sapphire (Al2O3), Ge(Al)–F(O) complex, charge +1, spin 1/2, about C1 symmetry, nucleus: Al with 6 O at 1.86 to 1.97 Å, 3.55 Å from the atom with the most spin
functional: r2SCAN on HSE06 geometries
remark: this charge is never the stable one; the isotropic part lacks core polarization
isotropic ²⁷Al hyperfine coupling a: 7.72 MHz
axial ²⁷Al hyperfine coupling b (A∥ = a + 2b): 0.89 MHz

AlN, K(Al), charge -1, spin 1/2, about Cs symmetry, nucleus: Al with 4 N at 1.88 to 1.90 Å, 3.2 Å from the atom with the most spin, mean of 2 alike
functional: PBEsol on HSE06 geometries
remark: the isotropic part lacks core polarization
isotropic ²⁷Al hyperfine coupling a: 0.96 MHz
axial ²⁷Al hyperfine coupling b (A∥ = a + 2b): 0.44 MHz